Computed values

formula  functional  remark  log₁₀(doping limit/cm⁻³)
GaSe:Cd (N_Cd = 10^17 cm⁻³, T_growth = 750 °C, anion share = 1)  VASP (PBEsol)  in holes, at the solubility limit  17.78
MoS2 doped to 10^17.85 cm⁻³ with phosphorus and grown at 1100 °C in 10^0 bar of hydrogen with the anion chemical potential a fraction 0.75 of the way from the anion-poor to the anion-rich limit  VASP (PBEsol)  hydrogen from H2 or its compound with the anion, whichever gives it the lower chemical potential; in holes, at the solubility limit  18.26
WS2:Ta (N_Ta = 10^20.6 cm⁻³, T_growth = 950 °C, anion share = 0.8)  Ours   (r²SCAN)  in holes, at the solubility limit  20.72
GaAs, doped with 10^19.12 cm⁻³ Be and 10^20.3 cm⁻³ Sb, grown at 1000 °C with anion share 0.38  VASP (PBEsol with hybrid band edges)  in holes, at the solubility limit  20.12
SnSe:Na (N_Na = 10^18.85 cm⁻³, T_growth = 300 °C, anion share = 1)  VASP (PBEsol with hybrid band edges)  in holes, at the solubility limit  19.42
Ge, doped with 10^20 cm⁻³ Ga, grown at 700 °C  VASP (PBEsol with hybrid band edges)  in holes, at the solubility limit  20.49
GaSb:Cd (N_Cd = 10^19 cm⁻³, T_growth = 400 °C, anion share = 0.65)  VASP (PBEsol with hybrid band edges)  in holes, at the solubility limit  19.27
ZnTe:P (N_P = 10^17.75 cm⁻³, T_growth = 1000 °C, anion share = 0.5)  VASP (PBEsol with hybrid band edges)  in holes, at the solubility limit  19.15
InP:Mg (N_Mg = 10^16.95 cm⁻³, T_growth = 850 °C, anion share = 0.7)  VASP (PBEsol with hybrid band edges)  in holes, at the solubility limit  17.84
ZnTe:P (N_P = 10^19.3 cm⁻³, T_growth = 1000 °C, anion share = 0)  Ours   (r²SCAN)  in holes, at the solubility limit  20.34
BP doped to 10^19.6 cm⁻³ with beryllium, grown at 1050 °C in 10^−1 bar of hydrogen with the anion chemical potential a fraction 0.5 of the way from the anion-poor to the anion-rich limit, and subsequently annealed at 600 °C  VASP (PBEsol with hybrid band edges)  in holes, at the solubility limit  18.49
Li-doped (10^17 cm⁻³) ZnTe alloyed with 20% CdTe and grown at 750 °C with an anion share of 1  VASP (PBEsol with hybrid band edges)  in holes, at the solubility limit  18.15
Si–5% Ge alloy with gallium doping of 10^18.1 cm⁻³, grown at 650 °C under a hydrogen partial pressure of 10^−1 bar and post-annealed at 300 °C  VASP (PBEsol)  in holes, at the solubility limit  19.37
gallium-doped silicon grown at 650 °C with a dopant concentration of 10^20 cm⁻³  Ours   (r²SCAN)  in holes, at the solubility limit  19.54
GaP doped to 10^17.7 cm⁻³ with beryllium, grown at 700 °C in 10^−2 bar of hydrogen with the anion chemical potential a fraction 0.2 of the way from the anion-poor to the anion-rich limit, and subsequently annealed at 500 °C  VASP (PBEsol with hybrid band edges)  in holes, at the solubility limit  18.37
SnSe doped to 10^19.04 cm⁻³ with silver and grown at 300 °C with the anion chemical potential a fraction 1 of the way from the anion-poor to the anion-rich limit  VASP (PBEsol)  in holes, at the solubility limit  19.58
zinc-doped GaSb containing 40 mol% AlSb, with a dopant concentration of 10^19.1 cm⁻³, after growth in 10^−3 bar of hydrogen at 520 °C and anion share 0.5 followed by annealing at 350 °C  VASP (PBEsol with hybrid band edges)  in holes, at the solubility limit  19.78
AlSb:Ge (N_Ge = 10^20.7 cm⁻³, T_growth = 900 °C, anion share = 0)  Ours   (r²SCAN)  in holes, at the solubility limit  20.43
WSe2:Ta (N_Ta = 10^19.3 cm⁻³, T_growth = 950 °C, anion share = 0.6)  Ours   (r²SCAN)  in holes, at the solubility limit  20.92
AlSb:Hg (N_Hg = 10^20.4 cm⁻³, T_growth = 900 °C, anion share = 0.95)  VASP (PBEsol)  in holes, at the solubility limit  20.03
Ge with 35% Si, doped with 10^20.12 cm⁻³ Ga and 10^20 cm⁻³ Sn, grown at 750 °C  HSE (25% exact exchange in Si, 33% in Ge) defect energies in mass action  in holes, at the solubility limit  20.27
diamond (C), doped with 10^19.7 cm⁻³ B, grown at 1700 °C with 10^−1 bar of hydrogen, annealed at 700 °C  Ours   (r²SCAN)  hydrogen from H2 or its compound with the anion, whichever gives it the lower chemical potential; in holes, at the solubility limit  20.28
BAs:Be (N_Be = 10^18.75 cm⁻³, T_growth = 900 °C, anion share = 0.5)  VASP (PBEsol with hybrid band edges)  in holes, at the solubility limit  19.22
Mg-doped CuScO2 (10^19.85 cm⁻³) grown at 1100 °C with an anion share of 1 and a Cu share of 1  HSE06 defect energies in mass-action equilibrium  in holes, at the solubility limit  19.30
germanium-doped GaSb containing 40 mol% AlSb, with a dopant concentration of 10^19.1 cm⁻³, after growth in 10^−3 bar of hydrogen at 520 °C and anion share 0.5 followed by annealing at 350 °C  VASP (PBEsol)  in holes, at the solubility limit  20.15
phosphorus-doped ZnTe containing 3 mol% MgTe, with a dopant concentration of 10^18.3 cm⁻³, after growth in 10^0 bar of hydrogen at 1000 °C and anion share 0.25 followed by annealing at 450 °C  VASP (PBEsol with hybrid band edges)  in holes, at the solubility limit  19.27
GaSb doped to 10^19.9 cm⁻³ with zinc, grown at 700 °C in 10^−1 bar of hydrogen with the anion chemical potential a fraction 1 of the way from the anion-poor to the anion-rich limit, and subsequently annealed at 400 °C  VASP (PBEsol with hybrid band edges)  in holes, at the solubility limit  20.49
Cu2O doped to 10^16 cm⁻³ with nitrogen, grown at 875 °C in 10^0 bar of hydrogen with the anion chemical potential a fraction 0.95 of the way from the anion-poor to the anion-rich limit, and subsequently annealed at 875 °C  VASP (PBEsol)  hydrogen from H2 or its compound with the anion, whichever gives it the lower chemical potential; in holes, at the solubility limit  20.61
GaP with 20% GaAs, doped with 10^19.2 cm⁻³ Hg, grown at 725 °C with anion share 0.47 and 10^−1.5 bar of hydrogen, annealed at 375 °C  Ours   (r²SCAN)  in holes, at the solubility limit  16.87
10^18.9 cm⁻³ Al-doped 4H-SiC from growth at 1800 °C and anion share 0.8  Ours   (r²SCAN)  in holes, at the solubility limit  19.90
GaSb with 45% GaAs, doped with 10^17.8 cm⁻³ Zn, grown at 450 °C with anion share 0.7 and 10^−1 bar of hydrogen, annealed at 450 °C  VASP (PBEsol with hybrid band edges)  in holes, at the solubility limit  19.84
ZnTe:As (N_As = 10^17.4 cm⁻³, T_growth = 920 °C, anion share = 0.65)  VASP (PBEsol with hybrid band edges)  in holes, at the solubility limit  18.72